Computed values

CuSnSbSe3 (space group P21/m, No. 11), (001) surface plane, 8.7 Å film | DFT-HSE06 | electron affinity 3.88 eV
ordered InTe0.5S0.5, two-dimensional structure | DFT (LDA) (remark: doubtful) | electron affinity 5.17 eV
CsKAgSb (space group Ama2, No. 40), (110) surface plane, 10.2 Å film | r²SCAN+D3(BJ) | electron affinity 1.23 eV
calcium chloride, (101)-oriented slab, about 14 Å thick, with Br for the outermost Cl | optB88-vdW | electron affinity 2.48 eV
ZnBi2O6 (space group P-31m, No. 162), (11-20) surface plane, 10.9 Å film | DFT-HSE06 | electron affinity 6.87 eV
Ba3AlN3 (space group P63/m), (0001) surface, 11.1 Å film | DFT-HSE06 | electron affinity 1.79 eV
CaTlTeI, S incorporated on the I sublattice (SI) in a sheet, 1 in 9 | r²SCAN+D3(BJ) (remark: doubtful) | electron affinity 5.98 eV
YAgSe2 (space group P212121), (001) surface, 13.6 Å film | DFT-PBEsol | electron affinity 4.78 eV
TiSiC2 (space group P3m1, No. 156), (11-20) surface plane, 9.7 Å film | DFT-r2SCAN | electron affinity 3.16 eV
BaCaAsF, (101) film, about 8 Å thick (on the ordered crystal's own axes), with Zn for the outermost Ca | EV93 | electron affinity 2.49 eV
Pb2HgS3 (space group C2/m, No. 12), (001) surface plane, 12.0 Å film | DFT-HSE06 | electron affinity 3.28 eV
RuPS (space group P21/c, No. 14), (100) surface plane, 10.7 Å film | rev-vdW-DF2 | electron affinity 5.00 eV